When the initial uptake of Mo(CO)6 with no inhibitor on bare Mo(110) versus β-Si3N4(0001) with 6.0 OH and 6.0 NH per nm² (precursor at 10 Pa) is calculated with transition-state theory on optB88-vdW//r2SCAN+rVV10 (no better than guessing on published processes) (remark: r2SCAN+rVV10 missed its lab check on sticking probabilities; first steps on ideal surfaces, not a film's selectivity; the slab has a lower form; this approach missed its lab check on selectivity; uptake on Mo(110) may be too high), the log10 of the uptake rate on Mo(110) over that on hydroxylated Si3N4 (150 °C) is 13.9, the log10 of the uptake rate on Mo(110) over that on hydroxylated Si3N4 (250 °C) is 12.0 and the log10 of the uptake rate on Mo(110) over that on hydroxylated Si3N4 (350 °C) is 10.7.